Computed values

Formula, Theory, Remark, Ead (negative = bound) [eV], "ΔEf (vs. CH₄(g), H₂O(g), H₂(g)) [eV]"
CH₃CHO(ads) on CoSi₂(110) with Co/Si termination, rev-vdW-DF2, this method missed its lab check, -1.73, 0.82